Crystal & Symmetry & System & Theory & Remark & ω_max(Γ) [cm-1] \\
\hline
Ru3PtPdNi7 & Fmmm & - & PET-OMat-S (machine-learned potential) & without LO-TO splitting & 267 \\
CrFe₂ZnN & P4/mmm & - & DFT (PBEsol) & without LO-TO splitting & 617 \\
C₂₉H₂₃OP & Cc & at 1 GPa & r²SCAN+D3(BJ) & without LO-TO splitting & 3235 \\
CuPt-ordered Ga2PAs & R3m & - & DFT (PBEsol) & without LO-TO splitting & 350 \\
Sn₇Se₆Te & C2/m & - & PET-OMat-S (machine-learned potential) & without LO-TO splitting & 141 \\
Pb₄CdS₅ & I4/mmm & - & DFT (PBEsol) & without LO-TO splitting & 277 \\
HfZr₃Ti₃Ga & P3m1 & - & PET-MAD-S 1.6 (machine-learned potential) & without LO-TO splitting & 231 \\
In₇P₄As₃ & R3m & R3m order with 29% unlike pairs & GFN1-xTB (tight binding) & without LO-TO splitting & 349 \\
Mg3BN3 & P4/mmm & +1.5% biaxial strain in the (100) plane & SOGGA11 & without LO-TO splitting & 1724 \\
ordered Cd₀.₂₅Mg₀.₇₅O & Pmm2 & - & MACE-MPA-0 (machine-learned potential) & without LO-TO splitting & 530 \\
Cu₂InAlSSe₃ & P1 & - & PET-OMAD-S (machine-learned potential) & without LO-TO splitting & 395 \\
Pt₂Cu₇ & Immm & - & r2SCAN meta-GGA & without LO-TO splitting & 237 \\
CsBe2I5 & C2 & - & PET-OMat-S (machine-learned potential) & without LO-TO splitting & 482 \\
Zn₄GeTeSe₄ & I4/m & - & PET-OMat-S (machine-learned potential) & without LO-TO splitting & 170 \\
KLuTe₄ & P4/nbm & - & PET-OMat-S (machine-learned potential) & without LO-TO splitting & 173 \\
IrPtNiGa & P4/nmm & - & MACE-MPA-0 (machine-learned potential) & without LO-TO splitting & 218 \\
C₁₆H₈N₂ & P1̄ & - & r²SCAN+D3(BJ) & without LO-TO splitting & 3207 \\
Ti₂Pd₄Ni₂B & I4/mmm & - & MACE-MPA-0 (machine-learned potential) & without LO-TO splitting & 561 \\
Pd₅ZnBi & P4/mmm & - & DFT (PBEsol) & without LO-TO splitting & 217 \\
RuSiO₄ & Cmmm & - & PET-OMAD-S (machine-learned potential) & without LO-TO splitting & 865 \\
C₈H₁₈N₂O₄ & C2/m & at 6 GPa & r²SCAN+D3(BJ) & without LO-TO splitting & 3210 \\
C₄H₁₂Br₄FeP & F4̄3m & - & r²SCAN+D3(BJ) & without LO-TO splitting & 3135 \\
ZrV₂CrC₄ & R3m & - & MACE-MPA-0 (machine-learned potential) & without LO-TO splitting & 643 \\
BaSr3Hf4O12 & Amm2 & - & MACE-MPA-0 (machine-learned potential) & without LO-TO splitting & 775 \\